Task: estimate the r²SCAN+rVV10 result for Cu3FeCsAs2 (P21/m).
Answer: density 6.52 g/cc, decomposition energy (negative if stable) 40 meV per atom, cohesive energy 3.67 eV/atom and density of states at the Fermi level 0.29 per eV per atom

Task: estimate the r²SCAN+U result for CoAgF3 (P21/m).
Answer: density 5.99 g/cc and decomposition energy (negative if stable) 12 meV per atom

Task: estimate the DFT (PBEsol) result for GaPtPa (P-62m).
Answer: density 14.29 g/cc and density of states at the Fermi level 1.37 per eV per atom

Q: What does DFT (r2SCAN) give for VKH3 (P63/mmc)?
A: The density is 2.12 g/cc and the cohesive energy is 2.85 eV/atom.